Simulation summary

Q: What does r²SCAN+rVV10 give for ordered Ba1.5Sr0.5Pt in C2/m, #12?
A: The B_0 is 17 GPa.

Q: What does r2SCAN give for La2MnGe3 in Pmm2, #25?
A: The heat of formation is -0.7 eV atom⁻¹.

Task: estimate the r²SCAN+rVV10 result for cesium tetrabromogallate (CsGaBr4) in Pnma, #62.
Answer: crystal density 3.94 g cm⁻³

Q: What does r2SCAN give for Ti2Ir3Zn2 in C2/m, #12?
A: The heat of formation is -0.7 eV atom⁻¹.

Q: What does r²SCAN+U give for Tl2CdCoF6 in P2/m, #10?
A: The m* of holes at 25° from the a-axis is 14 m₀, the effective hole mass parallel to b is 24 m₀ and the effective mass of holes at an angle of 11° to [101] is 36 m₀.

Q: What does r²SCAN shifted to the HSE06 gap give for BaNd2PdO5 in P4/mbm, #127?
A: The ordinary refractive index at 589 nm is 2.19 and the RI at 589 nm (along c) is 2.26.

Q: What does r²SCAN+rVV10 give for CsSr2Br5 in Immm, #71?
A: The atomic volume is 35 Å³ per atom.

Task: estimate the r²SCAN+U result for C-type CrP3O9 in Cc.
Answer: absolute difference between majority- and minority-spin VBM energies 1.00 eV and conduction band edge splitting ΔE_c between spin channels 0.89 eV